Simulation summary

sapphire (aluminum oxide), Zn substituting for Al (Zn_{Al}), charge +1, spin 1, about C3 symmetry, nucleus: Al with 6 O at 1.84 to 1.96 Å, 1.9 Å from the atom with the most spin, mean of 3 alike | HSE06 hybrid DFT (remark: the sign means little, as η is near 1) | e²qQ/h of ²⁷Al -2.52 MHz | EFG asymmetry (V_xx − V_yy)/V_zz 0.94
cubic diamond (carbon), Al at a substitutional site (Al_{C}), charge +1, spin 1, about C3v symmetry, nucleus: Al with 4 C at 1.76 to 1.81 Å, part of the defect, 1.81 Å from the atom with the most spin | DD-PBE0 on HSE06 geometries (remark: probably depends on the cell's size) | e²qQ/h of ²⁷Al -18.2 MHz | integrated spin magnetization in the atom's Voronoi volume 0.107 electrons
aluminum nitride, Al vacancy (V_{Al}), charge -1, spin 1, about Cs symmetry, nucleus: Al with 4 N at 1.86 to 1.90 Å, 1.89 Å from the atom with the most spin | r2SCAN on HSE06 geometries | e²qQ/h of ²⁷Al -4.37 MHz | integrated spin magnetization in the atom's Voronoi volume 0.001 electrons
silicon, Al–Al defect pair (Al_{Si}–Al_{Si}), charge -1, spin 1/2, about D3d symmetry, nucleus: Al with 3 Si at 2.40 to 2.41 Å and 1 Al at 2.64 Å, part of the defect and with the most spin, mean of 2 alike | DD-PBE0 on HSE06 geometries | e²qQ/h of ²⁷Al 10.8 MHz | integrated spin magnetization in the atom's Voronoi volume 0.259 electrons
InGaZnO4 [P2/m], Al on Ga's site next to Zn on Ga's site, Ga and Zn ordered in rows, charge 0, spin 1/2, about Cs symmetry, nucleus: Al with 5 O at 1.81 to 1.93 Å, part of the defect, 1.84 Å from the atom with the most spin | PBEsol on HSE06 geometries | e²qQ/h of ²⁷Al 3.68 MHz | integrated spin magnetization in the atom's Voronoi volume -0.006 electrons
HfZrO4 [Pc], Al on Hf's site next to a vacancy of O, polar orthorhombic phase, Hf and Zr in alternate (001) planes, charge +2, spin 1/2, on the O site with 2 Hf and 2 Zr at a mean 2.19 Å, about C1 symmetry, nucleus: Al with 6 O at 1.91 to 1.96 Å, part of the defect, 1.94 Å from the atom with the most spin | r2SCAN on HSE06 geometries | e²qQ/h of ²⁷Al 2.78 MHz | integrated spin magnetization in the atom's Voronoi volume -0.009 electrons
tetragonal STO [I4/mcm, no. 140], Al substituting for Ti (Al_{Ti}), charge 0, spin 1/2, about C1 symmetry, nucleus: Al with 6 O at 1.88 to 1.95 Å, part of the defect, 1.92 Å from the atom with the most spin | DD-PBE0 on HSE06 geometries (remark: this charge is never the stable one; some of the distortion may be the host's own) | e²qQ/h of ²⁷Al 2.57 MHz | integrated spin magnetization in the atom's Voronoi volume -0.008 electrons